DFT results

Zr2Mo2C3 (space group R-3m); r²SCAN; shear modulus 122 GPa; modulus of elasticity 314 GPa
CdZnTe2 (space group I-42d), neutral Zn vacancy, Zn-rich; r2SCAN+rVV10; formation energy 2.61 eV
Rh1 Sc6 Te2 (space group P-62m); r2SCAN+rVV10, for its lowest face; γs 0.96 J/m2; workfunction ϕ 3.27 eV
Pd1 Ti2 V1 (space group Fm-3m); r²SCAN; shear modulus 53 GPa; modulus of elasticity 140 GPa